Computed values

compound  symmetry  method  result
Na4SrAs2  R-3m  r2SCAN+rVV10  electron mass (in the ab plane) 0.15 m_e; electron mass (along c) 0.11 m_e
Y6Zn5Sn  Immm  r²SCAN  mean interband ε2 from 800 to 2500 nm 19
C7H11N3O3  P-1  HSE06  computed least direct gap 2.79 eV; computed band gap with spin-orbit coupling 2.75 eV
Co2TaGa  Fm-3m  r²SCAN  mean Bader charge (Co) -0.60 e; mean Bader charge (Ta) 1.15 e; mean Bader charge (Ga) 0.05 e
Y6Sc2Ag  P42/mnm  r²SCAN  electrons per atom (filled shells, Y 4d) 2.1; band centre from the Fermi level (filled shells, Y 4d) -0.99 eV; electrons per atom (filled shells, Sc 3d) 1.7; band centre from the Fermi level (filled shells, Sc 3d) -0.75 eV; electrons per atom (filled shells, Ag 4d) 9.7; band centre from the Fermi level (filled shells, Ag 4d) -4.97 eV
Tl2TmYSe4  P2/m  r2SCAN+rVV10 shifted to the HSE06 gap  refractive index at 589 nm (along b) 2.90; refractive index at 589 nm (along a) 2.91; refractive index at 589 nm (perpendicular to the ab plane) 3.05
NbGaSb  P4/nmm  r²SCAN  states at the Fermi level 0.44 per eV per atom
Al2SnO4  Ama2  r²SCAN  elastic constant (C44) 14.0 GPa; elastic constant (C55) 51.0 GPa; elastic constant (C66) 36.2 GPa
Cs3Gd(PO4)2  P21  r²SCAN  formation energy -2.8 eV per atom
Li2Al2Te3Se  C2  r2SCAN+rVV10  distance to the next valence band 0.14 eV
BaNiRhAs2  I-4m2  r²SCAN  electrons per atom (filled shells, As 4s) 1.7; band centre from the Fermi level (filled shells, As 4s) -11.73 eV; electrons per atom (filled shells, As 4p) 4.0; band centre from the Fermi level (filled shells, As 4p) -3.90 eV
Y3MgNi8  R3m  r²SCAN  mean Bader basin volume (Y) 14.4 Å³; mean Bader basin volume (Mg) 6.1 Å³; mean Bader basin volume (Ni) 15.6 Å³
La3Ga3Ge  Imm2  r²SCAN  volume 26 Å³ per atom
K4SiO4  P21/c  r²SCAN  gap slope with pressure 134 meV/GPa; computed gap slope with log volume -5.13 eV; computed least direct gap slope with log volume -5.42 eV; hydrostatic bulk modulus 38.2 GPa
Mg2Rh3Al  Cmmm  r²SCAN  states at the Fermi level per eV per atom of its element (Rh 4d) 0.43; states at the Fermi level per eV per atom of its element (Al 3p) 0.29
KMnZrSe3  Cmcm  r2SCAN+rVV10  band centre from the Fermi level (filled shells, Se 4p) -3.84 eV